First-principles data

Calculations on InSnSb2 in R-3m with r2SCAN+SOC yield a density of states N(E) averaged over approximately EF ± 0.4 eV of 0.480 states/eV per atom.
Calculations on an isolated sheet of AuTlBr4 in C2/m (3 ML) with SG4 yield an EA of 5.65 eV.
Calculations on a neutral Mo-site vacancy in NbW3MoC5 in P3m1 (40-atom host supercell, chemical potentials taken from the elemental phases) with LAK (remark: doubtful: it includes the strain energy of another functional's geometry) yield a formation energy of 5.55 eV.
Calculations on CaMg2Cu4(101) surface in I4/mcm (film 11.1 angstroms in thickness) with HSE06 (remark: doubtful: it includes the strain energy of another functional's geometry) yield a surface energy per unit area of 1.00 J/m².
Calculations on VCo5Zn2 in I4/mmm with PBEsol yield a density of states N(E) averaged over approximately EF ± 0.4 eV of 1.151 states/eV per atom.
Calculations on YSi2 in P6/mmm with M06-SX yield a density of states N(E) averaged over approximately EF ± 0.4 eV of 0.431 states/eV per atom.
With r2SCAN, we obtain for AgNiO2(100) surface in C2/m (film 5.2 angstroms in thickness) an EA of 4.97 eV.
Calculations on FeCo8Ni3 in P-31m with HSE06 yield a theoretical band gap of 0.00 eV.
Calculations on Sr substituting for Ca in Ca2RhIn3 in R-3m (1 in 8) with r2SCAN yield a density of states N(E) averaged over approximately EF ± 0.4 eV of 0.493 states/eV per atom.
With TM, we obtain for LaScAl4 in F-43m an enthalpy of formation of -0.44 eV per atom.
Calculations on Co8Li3ZnGe4 in I4/mmm with r2SCAN yield a density of 7.871 g/cm^3, a mean nearest-neighbour distance of 2.408 angstrom, a lattice constant a of 5.684 angstrom, a lattice parameter c of 11.08 angstrom, a Zn–neighbour distance averaged over the 14 closest atoms of 2.621 angstrom and a Li–neighbour distance averaged over the 14 closest atoms of 2.626 angstrom.
Calculations on a Sc-on-Ge substitution in beta-MoGe2 in I4/mmm (1/18 substitution) with r2SCAN+SOC (remark: doubtful: it includes the strain energy of another functional's geometry) yield a substitution energy of -0.48 eV.